First-principles data

| formula | symmetry | functional | remark | result | measured |
|---|---|---|---|---|---|
| Mg2Si2Y | I4/mmm | GGA-PBEsol | - | cell volume per atom 20 Å³ per atom | - |
| NaIrSSe | R3m | PBE0 | - | cell volume per atom 23 Å³ per atom | - |
| AlO6Sr2Ti | Fm-3m | MACE-MPA-0 (machine-learned potential) | - | cell volume per atom 12 Å³ per atom | - |
| AlGa6Sb7 | R3m | GGA-PBEsol | - | cell volume per atom 29 Å³ per atom | - |
| AlB2-type yttrium diboride | P6/mmm | MS-PBEl | - | formation energy -0.6 eV per atom | - |
| BiMg2N3 | Cmc2_1 | r²SCAN | doubtful | relative permittivity εr (electronic contribution, averaged over directions) 6.629; long-wavelength refractive index n∞ averaged over polarisation directions 2.575 | - |
| bixbyite indium(III) oxide | - | HSE | - | calculated E_gap 2.6 eV | band gap = 2.8 eV (cubic) |
| Co4GeNb2Si3Ta2 | I-42m | PET-OMat-S (machine-learned potential) | - | cell volume per atom 15 Å³ per atom | - |
| CeIrCoO6 | P312 | GGA-PBEsol | without LO-TO splitting | maximum zone-center phonon frequency (no LO-TO splitting) 657 cm⁻¹ | - |
| CuRh2Pt | I-4m2 | SevenNet-l3i5 (machine-learned potential) | - | formation energy 0.0 eV per atom | - |
| V2TaSn | Cmcm | HSE | without LO-TO splitting | maximum zone-center phonon frequency (no LO-TO splitting) 295 cm⁻¹ | - |
| Lu2MgO4 | Imma | PET-OMAD-S (machine-learned potential) | - | cell volume per atom 13 Å³ per atom | - |